First-principles data

Q: What does HSE give for the carbon-sulfur pair (C$_{Si}$–S$_{Si}$) in diamond cubic Si (Fd$\bar{3}$m) (charge +1, spin 1/2, about C3v symmetry, nucleus: Si with 1 C at 1.91 Å and 3 Si at 2.37 to 2.41 Å, 1.91 Å from the atom with the most spin, mean of 3 alike) (remark: sensitive to the k-mesh; rough, as it's sensitive to the k-mesh; the isotropic part lacks core polarization)?
A: The smallest-magnitude principal value of the ²⁹Si hyperfine tensor is 31.7 MHz, the ²⁹Si hyperfine parameter A$_2$ (principal values ordered by magnitude) is 32.7 MHz and the largest-magnitude principal value of the ²⁹Si hyperfine tensor is 34.7 MHz.